[DFT-PBEsol] Ga2AlBP3Sb (P3m1), +1.5% biaxial strain in the (0001) plane, other dimensions held: electronic density of states near the Fermi level (within about 0.2 eV) = 0.133 states/eV per atom, elastic strain energy = 4.492 meV atom⁻¹, average in-plane stress (σxx + σyy)/2 (tensile > 0) = 2.435 GPa